Calculated properties

Compound & Symmetry & System & Method & Remark & Result & measured \\
\hline
CoPdGe2 & Pmn21 & (100) surface, 6.8 Å film & r²SCAN & doubtful: it includes the strain energy of another functional's geometry & surface energy σ 1.55 J m-2 & - \\
S$_{5}$SeSn$_{2}$Zr & - & two-dimensional structure & MACE-MPA-0+D3(BJ) (machine-learned potential) & - & alloy formation energy referenced to the corresponding ZrSn$_{2}$S$_{6}$ and ZrSn$_{2}$Se$_{6}$ sheets -5.673 meV atom⁻¹ & - \\
BGa$_{2}$P$_{2}$Sb & P1, no. 1 & - & DFT-LDA & - & formation energy per atom -0.13 eV atom⁻¹ & - \\
TiMoS4 & P-6m2 & Bi substituting for S (next to 3 Ti), 1 in 16 & GGA-PBE & - & N(E) within ~0.4 eV of E$_{F}$ 0.297 states/eV per atom & - \\
ε-iron(10$\bar{1}$0) surface & - & slab thickness = 17.0 Å & revPBE & doubtful & calculated E$_{g}$ 0.00 eV & bulk Fe (phase not stated): band gap = 0 eV (a metal, no gap) \\
scandium tantalate (ScTaO$_{4}$) & Cmmm, no. 65 & Sc$_{\mathrm{Ta}}^{0}$ defect, -1.6% equibiaxial strain parallel to (001) ({001} of the underlying tetragonal lattice), 24-atom simulation cell, pure elements as reservoirs & GGA-PBE & doubtful: it includes the strain energy of another functional's geometry & formation energy E$_{f}$ 3.15 eV & - \\
CoRu & - & (001)-oriented film, around 12 angstroms thick, outermost ruthenium swapped out for aluminum & optB88-vdW & - & net spin moment 0.22 Bohr magnetons per atom & - \\
η2-AlCu(100) surface & - & slab thickness = 15.9 Å & GGA-PBEsol & doubtful: it includes the strain energy of another functional's geometry & surface energy σ 1.71 J m-2 & - \\